compound; case; method; remark; soft-mode frequency ωs in the a direction [1/cm]; soft-mode frequency along the b axis [1/cm]; ω_soft (E ∥ c) [1/cm]; ratio of the soft-mode dielectric strength to the ionic permittivity along a; b-axis soft-mode contribution normalized to the b-axis ionic dielectric constant; ratio of the soft-mode dielectric strength to the ionic permittivity along c
perovskite SrHfO3 with 1 La and 1 Na both substituting for Sr per 8 formula units; lowest-energy configuration found, zero stress, space group Pm, pseudocubic axes with a ≤ b ≤ c; PBEsol; the same calculation in r2SCAN+rVV10 missed its lab check; 127; 196; 83; 0.16; 0.12; 0.13